Calculated properties

## TiSn₂Se₆ (C2/m, #12), two-dimensional (2D) nanosheet, 1L
LDA results
D(E) averaged from about 0.2 eV below to about 0.2 eV above EF: 0.261 states/eV per atom

## δ-HfN, neutral interstitial B atom, cell size N_atoms = 32
PBEsol results
D(E) averaged from about 0.4 eV below to about 0.4 eV above EF: 0.259 states/eV per atom

## ordered W₀.₂₅Mo₀.₇₅N (P6̄m2, #187), neutral antisite Mo on the W sublattice, 32-atom supercell, referenced to the pure elements
r2SCAN results
remark: doubtful: it includes the strain energy of another functional's geometry
energy of formation: -0.22 eV

## MoSeTe (P6₃mc, #186), two-dimensional (2D) nanosheet, N = 4 layers
LDA results
remark: doubtful
work function φ: 3.70 eV

## HfPtTe₄ (C2/m, #12)
r²SCAN+rVV10 results
computed electronic band gap: 0.00 eV

## AgCuCl₂ (P3m1, #156)
PBEsol results
a: 3.787 angstrom
c-axis lattice parameter: 6.832 angstrom
mass per unit volume: 4.742 g/cm^3
average nearest-neighbour interatomic distance: 2.322 angstrom
mean bond length at the Ag site for 4-fold coordination: 2.543 angstrom

## (100) IrCo₆ surface (C2/m, #12), 12.4 Å thick
PBE results
work function φ: 4.32 eV

## ordered Ge₀.₅Si₀.₅O₂ (P2₁2₁2, #18), substitutional Ga impurity at the Ge site, 1/4 substitution
PBE results
a: 4.228 angstrom
cell parameter along the b axis: 4.705 angstrom
c-axis lattice parameter: 5.307 angstrom
average distance from the impurity site to the 6 nearest atoms: 1.969 angstrom
lattice volume change on a per-atom basis: 1.267 %

## ZnP2, (001) film, about 14 Å thick
PBE0@PBE results
computed electronic band gap: 2.90 eV

## (100) monoclinic GaAlO₃ surface (C2/m, #12), 17.5 Å thick
PBE results
EA: 3.69 eV

## BaMgMnO₃ (C2, #5)
PBE results
a: 5.580 angstrom
cell parameter along the b axis: 10.85 angstrom
c-axis lattice parameter: 3.574 angstrom

## TiTaRu₂ (P4/mmm, #123)
PBEsol results
D(E) averaged from about 0.2 eV below to about 0.2 eV above EF: 0.778 states/eV per atom
Fermi velocity averaged over the Fermi surface: 3.470 10⁵ m/s